formula  system  theory  remark  result
aqueous reaction of H2O2 with GeF3-GeH3 (a model cluster for germanium) that oxidizes the Ge–Ge bond  stepwise oxidative pathway, 1 M etchant, 3 added explicit waters  r2SCAN-D4/SMD//B3LYP-D4  this method missed its lab check; the change with temperature is unreliable; B3LYP-D4 and ωB97M-V disagree, so the saddle may be misplaced; ωB97M-V's barriers for Ge and SiGe are far above those from measured etch rates  log10 k (Eyring, per bond, k in s⁻¹, 80 °C, 1 M etchant) 2.9
reaction of HF with Si(NH2)3–NHBH2 (model compound for SiBN) that cleaves the Si–N linkage in aqueous solution  3 extra explicit H2O, [etchant] = 1 M, associative pathway  DLPNO-CCSD(T)/CBS//B3LYP-D4 plus ωB97M-V/SMD solvation  this method missed its lab check; the change with temperature is unreliable; probably overstates the barrier, as another protonated group would leave first; ωB97M-V's Si-N barriers are far below those from measured etch rates  log10 k (Eyring, per bond, k in s⁻¹, 80 °C, 1 M etchant) -1.8
aqueous-phase F⁻ attack that cleaves the Si–N bond of the SiN_x model cluster Si(NH2)(OH)2-N(SiH3)2  3 extra explicit H2O, [etchant] = 1 M, associative pathway  PBE0-D3(BJ)/SMD//B3LYP-D4  this method missed its lab check; the change with temperature is unreliable; ωB97M-V's Si-N barriers are far below those from measured etch rates  log10 k (Eyring, per bond, k in s⁻¹, 80 °C, 1 M etchant) -0.7
Si–H bond-breaking reaction of SiH2(SiH3)–H, a cluster model for Si, with F⁻(aq)  3 extra explicit H2O, [etchant] = 1 M, associative pathway  PBE0-D3(BJ)/SMD//B3LYP-D4  this method missed its lab check; the change with temperature is unreliable  log10 k (Eyring, per bond, k in s⁻¹, 80 °C, 1 M etchant) -4.3
aqueous cleavage of the Si-Si bond of SiH2(OH)-SiH2CH3 (a cluster model of carbon-doped silicon) by OH⁻  3 extra explicit H2O, [etchant] = 1 M, associative pathway  LC-ωPBE-D3(BJ)/SMD//B3LYP-D4  this method missed its lab check; the change with temperature is unreliable  log10 k (Eyring, per bond, k in s⁻¹, 80 °C, 1 M etchant) 0.9
Si-Si bond oxidation by Cl2 in water (silicon cluster model SiH(SiH3)2-SiH3)  etchant conc. 1 M, single-step oxidation, 3 added explicit H₂O  LC-ωPBE-D3(BJ)/SMD//B3LYP-D4  this method missed its lab check; the change with temperature is unreliable  log10 k (Eyring, per bond, k in s⁻¹, 80 °C, 1 M etchant) -5.1
reaction of HBr with GaCl2(H2O)–SbH2 (model compound for GaSb) that cleaves the Ga–Sb linkage in aqueous solution  extra explicit H2O: 3, etchant: 1 mol/L, preassociated, pathway: metal binds incoming ligand first  r2SCAN-D4/SMD//B3LYP-D4  this method missed its lab check; the change with temperature is unreliable; the metal has fewer neighbors than in many solids, so may react far more easily than its film; the metal may hold too few waters; ωB97M-V's barriers on metals are below measured ones  per-bond log10 TST rate (rate in s⁻¹) for 1 M preassociated etchant at T = 80 °C 2.4
the aqueous cleavage of the Si-O bond of Si(OH)2-O in the ring Si(OH)2O(SiH2O)3 (a cluster model of SiO2) by water (helped by H3PO4)  3 further explicit waters, etchant at 1 mol/L, associative path  r2SCAN-D4/SMD//B3LYP-D4  this method missed its lab check; the change with temperature is unreliable  log10 k (Eyring, per bond, k in s⁻¹, 80 °C, 1 M etchant) -1.8; log10 k (Eyring, per bond, k in s⁻¹, 160 °C, 1 M etchant) -1.4
hydrolytic Si–O cleavage facilitated by aqueous ethylenediamine in a SiF3-OSiH3 cluster representing SiO2  3 extra explicit H2O, [etchant] = 1 M, associative pathway  LC-ωPBE-D3(BJ)/SMD//B3LYP-D4  this method missed its lab check; the change with temperature is unreliable; another path, with a much lower barrier, may be taken instead  log10 k (Eyring, per bond, k in s⁻¹, 80 °C, 1 M etchant) 6.7
aqueous cleavage of the Si-O bond of Si-OH at a corner of the cube Si8O12, whose other corners bear H (a cluster model of SiO2) by HF with H3O⁺  3 extra explicit H2O, [preassociated etchant] = 1 M, associative mechanism  r2SCAN-D4/SMD//B3LYP-D4  this method missed its lab check; the change with temperature is unreliable  per-bond log10 TST rate (rate in s⁻¹) for 1 M preassociated etchant at T = 80 °C 0.9
the aqueous cleavage of the Si-O bond of Si(OSiH3)(OH)2-OSiH3 (a cluster model of SiO2) by water (helped by H3PO4)  3 further explicit waters, etchant at 1 mol/L, associative path  PBE0-D3(BJ)/SMD//B3LYP-D4  this method missed its lab check; the change with temperature is unreliable  log10 k (Eyring, per bond, k in s⁻¹, 80 °C, 1 M etchant) -1.0; log10 k (Eyring, per bond, k in s⁻¹, 160 °C, 1 M etchant) -0.7
Ge-H bond oxidation by aqueous HO2⁻ (SiGe cluster model Ge(GeH3)2(SiH3)-H)  etchant conc. 1 M, single-step oxidation, 3 added explicit H₂O  LC-ωPBE-D3(BJ)/SMD//B3LYP-D4  this method missed its lab check; the change with temperature is unreliable; B3LYP-D4 and ωB97M-V disagree, so the saddle may be misplaced; ωB97M-V's barriers for Ge and SiGe are far above those from measured etch rates  log10 k (Eyring, per bond, k in s⁻¹, 80 °C, 1 M etchant) -10.6
the aqueous oxidation of the Si-Si bond of SiH2(OH)-SiH2CH3 (a cluster model of carbon-doped silicon) by HO2⁻  3 further explicit waters, etchant at 1 mol/L, multistep oxidation  r2SCAN-D4/SMD//B3LYP-D4  this method missed its lab check; the change with temperature is unreliable  log10 k (Eyring, per bond, k in s⁻¹, 80 °C, 1 M etchant) 7.6
aqueous cleavage of the Zn-O bond of Zn(OH)(H2O)2-OZn(OH)(H2O)2 (a cluster model of an oxide of In, Ga, Zn or Sn, such as IGZO or ITO) by oxalic acid  extra explicit waters: 3, etchant: 1 M, path: new group binds to the metal first  ωB97M-V/C-PCM//B3LYP-D4  this method missed its lab check; the change with temperature is unreliable; the metal has fewer neighbors than in many solids, so may react far more easily than its film; the metal may hold too few waters; ωB97M-V's barriers on metals are below measured ones; forms with a further bridge, which can be much lower, were left out  log10 k (Eyring, per bond, k in s⁻¹, 80 °C, 1 M etchant) 9.1
the aqueous cleavage of the Si-O bond of Si(CH2Cl)(OH)2-OSiH3 (a cluster model of a low-k film or a silane's monolayer) by water (helped by H3PO4)  3 further explicit waters, etchant at 1 mol/L, associative path  PBE0-D3(BJ)/SMD//B3LYP-D4  this method missed its lab check; the change with temperature is unreliable  log10 k (Eyring, per bond, k in s⁻¹, 80 °C, 1 M etchant) -1.6; log10 k (Eyring, per bond, k in s⁻¹, 160 °C, 1 M etchant) -1.1
the aqueous cleavage of the Si-H bond of Si(OSiH3)3-H (a cluster model of silicon's native oxide) by acid hydrolysis with H3O⁺  3 further explicit waters, etchant at 1 mol/L, associative path  LC-ωPBE-D3(BJ)/SMD//B3LYP-D4  this method missed its lab check; the change with temperature is unreliable; probably too high, as the hydronium must stay beside the bond  log10 k (Eyring, per bond, k in s⁻¹, 80 °C, 1 M etchant) -9.8; log10 k (Eyring, per bond, k in s⁻¹, 160 °C, 1 M etchant) -7.7
aqueous cleavage of the Sn-O bond of Sn(CH3)(OH)2-OSn(OH)2CH3 (a cluster model of a tin-oxo resist) by OH⁻  microsolvated by 3 additional H2O, c(etchant) = 1 mol/L, bond hydrolysis  ωB97M-V/C-PCM//B3LYP-D4  this method missed its lab check; the change with temperature is unreliable; rough, as its top isn't a saddle; the metal has fewer neighbors than in many solids, so may react far more easily than its film; the metal may hold too few waters; ωB97M-V's barriers on metals are below measured ones; forms with a further bridge, which can be much lower, were left out  log10 k (Eyring, per bond, k in s⁻¹, 80 °C, 1 M etchant) 7.1
aqueous cleavage of the Sb-O bond of Sb(OH)2-OSb(OH)2 (a cluster model of the native oxide of a III-V compound of Sb) by HF  3 extra explicit H2O, [etchant] = 1 M, associative pathway  PBE0-D3(BJ)/SMD//B3LYP-D4  this method missed its lab check; the change with temperature is unreliable  log10 k (Eyring, per bond, k in s⁻¹, 80 °C, 1 M etchant) 6.9
reaction of HF with Ga(OH)2(H2O)–PH2 (model compound for GaP) that cleaves the Ga–P linkage in aqueous solution  extra explicit waters: 3, etchant: 1 M, path: new group binds to the metal first  ωB97M-V/C-PCM//B3LYP-D4  this method missed its lab check; the change with temperature is unreliable; the metal has fewer neighbors than in many solids, so may react far more easily than its film; the metal may hold too few waters; ωB97M-V's barriers on metals are below measured ones  log10 k (Eyring, per bond, k in s⁻¹, 80 °C, 1 M etchant) 1.4
the aqueous oxidation of the Si-Si bond of Si(SiH3)2(OH)-SiH3 (a cluster model of silicon) by HOCl  3 further explicit waters, etchant at 1 mol/L, one-step oxidation  r2SCAN-D4/SMD//B3LYP-D4  this method missed its lab check; the change with temperature is unreliable  log10 k (Eyring, per bond, k in s⁻¹, 80 °C, 1 M etchant) 3.5
aqueous Si-O scission with F⁻ as the etching species (Si(OH)2F-OSiH3 cluster for SiO2)  3 extra explicit H2O, [etchant] = 1 M, associative pathway  DLPNO-CCSD(T)/CBS//B3LYP-D4 plus ωB97M-V/SMD solvation  this method missed its lab check; the change with temperature is unreliable  log10 k (Eyring, per bond, k in s⁻¹, 80 °C, 1 M etchant) 1.5
Si-N bond-breaking step in wet etching of SiCN (modeled by the Si(CH3)(OH)2-NHSiH3 cluster) by liquid water  3 additional explicit water molecules, pure water, associative mechanism  ωB97M-V/C-PCM//B3LYP-D4  this method missed its lab check; the change with temperature is unreliable; ωB97M-V's Si-N barriers are far below those from measured etch rates  log₁₀(k_TST/s⁻¹) per bond (pure H₂O, 80 °C) -3.7; log₁₀(k_TST/s⁻¹) per bond (pure H₂O, 160 °C) -2.4
Si–C bond cleavage in the low-k organosilicate cluster model Si(OSiH3)3–CH3 by F⁻ with NH4⁺ in aqueous solution  3 additional explicit water molecules, 1 M preassociated etchant, direct pathway without adduct formation  ωB97M-V/C-PCM//B3LYP-D4  this method missed its lab check; the change with temperature is unreliable  per-bond log10 TST rate (rate in s⁻¹) for 1 M preassociated etchant at T = 80 °C -16.9
H3O⁺-assisted cleavage of the Si–N bond of Si(NH2)2(OH)-N(SiH3)2 (a Si3N4 model cluster) by HF in water  3 extra explicit H2O, [preassociated etchant] = 1 M, associative mechanism  PBE0-D3(BJ)/SMD//B3LYP-D4  this method missed its lab check; the change with temperature is unreliable; probably overstates the barrier, as another protonated group would leave first; ωB97M-V's Si-N barriers are far below those from measured etch rates  per-bond log10 TST rate (rate in s⁻¹) for 1 M preassociated etchant at T = 80 °C 6.9
the aqueous cleavage of the B-O bond of [B(OH)F2-OSiH3]⁻ (a cluster model of borosilicate glass) by acid hydrolysis with H3O⁺  3 further explicit waters, etchant at 1 mol/L, dissociative path  DLPNO-CCSD(T)/CBS//B3LYP-D4 plus ωB97M-V/SMD solvation  this method missed its lab check; the change with temperature is unreliable; rough, as its top isn't a saddle  log10 k (Eyring, per bond, k in s⁻¹, 80 °C, 1 M etchant) 3.9; log10 k (Eyring, per bond, k in s⁻¹, 160 °C, 1 M etchant) 3.9
the aqueous cleavage of the Ga-N bond of Ga(OH)2(H2O)-NHGa(OH)2(H2O) (a cluster model of GaN) by HF  3 further explicit waters, etchant at 1 mol/L, a path on which the metal first binds the new group  PBE0-D3(BJ)/SMD//B3LYP-D4  this method missed its lab check; the change with temperature is unreliable; the metal has fewer neighbors than in many solids, so may react far more easily than its film; the metal may hold too few waters; ωB97M-V's barriers on metals are below measured ones; forms with a further bridge, which can be much lower, were left out  log10 k (Eyring, per bond, k in s⁻¹, 80 °C, 1 M etchant) 6.1
oxidation of Ge(GeH3)(SiH3)(OH)–SiH3 (SiGe model cluster) at the Ge–Si bond by CH3COOOH(aq)  stepwise oxidative pathway, 1 M etchant, 3 added explicit waters  r2SCAN-D4/SMD//B3LYP-D4  this method missed its lab check; the change with temperature is unreliable; ωB97M-V's barriers for Ge and SiGe are far above those from measured etch rates  log10 k (Eyring, per bond, k in s⁻¹, 80 °C, 1 M etchant) 0.6
Si-H cleavage reaction between F⁻(aq) and the Si(GeH3)2F-H cluster model of SiGe  3 extra explicit H2O, [etchant] = 1 M, associative pathway  LC-ωPBE-D3(BJ)/SMD//B3LYP-D4  this method missed its lab check; the change with temperature is unreliable  log10 k (Eyring, per bond, k in s⁻¹, 80 °C, 1 M etchant) -4.2
breaking of the Si-O bond in a cluster model of SiO2, Si(OH)3-OSiH3, on reaction with OH⁻ in the aqueous phase  no further explicit waters, etchant at 1 mol/L, associative path  LC-ωPBE-D3(BJ)/SMD//B3LYP-D4  this method missed its lab check; the change with temperature is unreliable; with so few waters the separated reactants lie too high, so the etchant seems too reactive  log10 k (Eyring, per bond, k in s⁻¹, 80 °C, 1 M etchant) 4.1
the aqueous cleavage of the Si-N bond of Si(NH2)(OH)2-NHSiH3 (a cluster model of silicon nitride) by acid hydrolysis with H3O⁺  3 further explicit waters, etchant at 1 mol/L, associative path  LC-ωPBE-D3(BJ)/SMD//B3LYP-D4  this method missed its lab check; the change with temperature is unreliable; ωB97M-V's Si-N barriers are far below those from measured etch rates  log10 k (Eyring, per bond, k in s⁻¹, 80 °C, 1 M etchant) 9.8; log10 k (Eyring, per bond, k in s⁻¹, 160 °C, 1 M etchant) 8.6
cleavage of the Ge–O bond by H2O2 (O–O bond retained) in water for the Ge(OH)2F-OGe(OH)3 cluster model of GeO2  3 extra explicit H2O, [etchant] = 1 M, associative pathway  LC-ωPBE-D3(BJ)/SMD//B3LYP-D4  this method missed its lab check; the change with temperature is unreliable  log10 k (Eyring, per bond, k in s⁻¹, 80 °C, 1 M etchant) 4.2
the aqueous cleavage of the Si-N bond of Si(CH3)(NH2)2-NHSiH3 (a cluster model of SiCN) by acid hydrolysis with H3O⁺  3 further explicit waters, etchant at 1 mol/L, associative path  ωB97M-V/C-PCM//B3LYP-D4  this method missed its lab check; the change with temperature is unreliable; probably overstates the barrier, as another protonated group would leave first; ωB97M-V's Si-N barriers are far below those from measured etch rates  log10 k (Eyring, per bond, k in s⁻¹, 80 °C, 1 M etchant) 1.8; log10 k (Eyring, per bond, k in s⁻¹, 160 °C, 1 M etchant) 3.6